{"formula": "Sr2Pd5P2", "sg": "P4/mmm", "xc": "r2SCAN meta-GGA", "D(E) averaged from about 0.4 eV below to about 0.4 eV above EF [states/eV per atom]": 0.351}